Calculated properties

HP3-silicon(IV) sulfide, (101) slab / r²SCAN / surface energy per unit area: 0.8 J m⁻²
In(110) on InI(111), fit 3 / r2SCAN+rVV10 (remark: this method failed a lab check: work of separation) / work of separation: 0.435 J m⁻²
GaAs(100)/SiO<sub>2</sub>(001) (I-42d) heterostructure / r2SCAN+rVV10 with HSE06 band edges / VBO (GaAs − SiO<sub>2</sub>): 3.93 eV / CBO (GaAs − SiO<sub>2</sub>): -2.59 eV
Sb deposited on ZnS(110) / r²SCAN / interfacial energy γ: 0.649 J m⁻²
bilayer NiS2 / r2SCAN+rVV10 (remark: this method failed a lab check: work of separation) / work of separation: 0.445 J m⁻²
NbRh<sub>3</sub>(100) on Hf<sub>3</sub>Si<sub>2</sub>(111) / r2SCAN+rVV10 / work of separation: 4.90 J m⁻² / shortest distance across the interface: 2.25 Å / contact potential difference Φ(NbRh<sub>3</sub>) − Φ(Hf<sub>3</sub>Si<sub>2</sub>): 0.258 eV
PtSe<sub>2</sub>(0001) on W<sub>5</sub>Si<sub>3</sub>(110) / r2SCAN+rVV10 / work of separation: 1.73 J m⁻² / shortest distance across the interface: 2.56 Å / contact potential difference Φ(PtSe<sub>2</sub>) − Φ(W<sub>5</sub>Si<sub>3</sub>): 0.247 eV
hexagonal Ga1 Ni1 Zr1 (P-62m) / r²SCAN / mean atomic volume: 16 Å³/atom
P41212 SiO2(101) on C2/c Ta2O5(100) / r2SCAN+rVV10 with HSE06 band edges / VBO (SiO<sub>2</sub> − Ta<sub>2</sub>O<sub>5</sub>): -0.495 eV / CBO (SiO<sub>2</sub> − Ta<sub>2</sub>O<sub>5</sub>): 2.37 eV; vs experiment: the interface of SiO2 with Ta2O5: conduction band offset 3.1 eV (in size, film)
NbSe<sub>2</sub>(0001)/RuSb<sub>2</sub>(010), fit 3 / r2SCAN+rVV10 with HSE06 band edges (remark: this method failed a lab check: a barrier's change between two metals on one substrate) / n-type SBH: -0.123 eV / p-type SBH: 0.645 eV
V<sub>3</sub>B<sub>2</sub>(100)/SnF<sub>4</sub>(001) / r2SCAN+rVV10 with HSE06 band edges (remark: this method failed a lab check: a barrier's change between two metals on one substrate) / n-type SBH: -0.175 eV / p-type SBH: 5.72 eV
F-43m GaP(110) on R-3m CuRhO2(10-14) / r2SCAN+rVV10 / work of separation: 1.31 J m⁻² / shortest distance across the interface: 1.61 Å / interface dipole barrier: -0.640 eV
Zr4MoZn3 (Im-3m) / r²SCAN / bulk modulus B<sub>0</sub>: 124 GPa
CdZnTe<sub>2</sub>(100) [zincblende (110)] on BaMg<sub>2</sub>P<sub>2</sub>(0001), fit 3 / r2SCAN+rVV10 / work of separation: 0.508 J m⁻² / shortest distance across the interface: 2.57 Å / interface dipole barrier: 1.23 eV
ScTe(10-13) on ZrGe(001), fit 2 / r2SCAN+rVV10 / work of separation: 1.66 J m⁻² / shortest distance across the interface: 2.67 Å / contact potential difference Φ(ScTe) − Φ(ZrGe): -0.441 eV
CuAl(11-2)/ZnSe<sub>2</sub>(110) / r2SCAN+rVV10 with HSE06 band edges (remark: this method failed a lab check: a barrier's change between two metals on one substrate) / n-type SBH: 0.782 eV / p-type SBH: 0.871 eV
Nb<sub>2</sub>O<sub>5</sub>(111) on Zn<sub>3</sub>Mo<sub>2</sub>O<sub>9</sub>(10-2) / r2SCAN+rVV10 / work of separation: 0.687 J m⁻² / shortest distance across the interface: 1.97 Å / interface dipole barrier: -0.352 eV
Bi<sub>2</sub>Ir<sub>2</sub>O<sub>7</sub>(111)/La<sub>2</sub>O<sub>2</sub>S(0001) / r2SCAN+rVV10 with HSE06 band edges (remark: this method failed a lab check: a barrier's change between two metals on one substrate) / n-type SBH: 2.60 eV / p-type SBH: 1.49 eV
C2/m NbAs2(10-1) on P63mc CdSe(10-10) / r2SCAN+rVV10 with HSE06 band edges (remark: this method failed a lab check: a barrier's change between two metals on one substrate) / n-type SBH: 0.265 eV / p-type SBH: 1.19 eV
Li(110) on MgPd(110) / r2SCAN+rVV10 / work of separation: 1.62 J m⁻² / shortest distance across the interface: 2.50 Å / contact potential difference Φ(Li) − Φ(MgPd): -0.914 eV
monoclinic MoO<sub>2</sub>(010) on Bi<sub>2</sub>Se<sub>3</sub>(0001) / r2SCAN+rVV10 (remark: this method failed a lab check: work of separation) / work of separation: 0.222 J m⁻²
TbN(100)/monoclinic BiVO<sub>4</sub>(010) heterostructure / r2SCAN+rVV10 with HSE06 band edges (remark: 4f levels left out) / VBO (TbN − BiVO<sub>4</sub>): 2.45 eV / CBO (TbN − BiVO<sub>4</sub>): 0.0388 eV
Co<sub>3</sub>O<sub>4</sub>(100)/InGaN<sub>2</sub>(100) [wurtzite (11-20)] heterostructure / r2SCAN+rVV10 with HSE06 band edges / VBO (Co<sub>3</sub>O<sub>4</sub> − InGaN<sub>2</sub>): -0.363 eV / CBO (Co<sub>3</sub>O<sub>4</sub> − InGaN<sub>2</sub>): 1.24 eV
F-43m ZnSe(110) on Pm-3m SrTiO3(100), fit 3 / r2SCAN+rVV10 with HSE06 band edges / VBO (ZnSe − SrTiO<sub>3</sub>): 0.845 eV / CBO (ZnSe − SrTiO<sub>3</sub>): -0.149 eV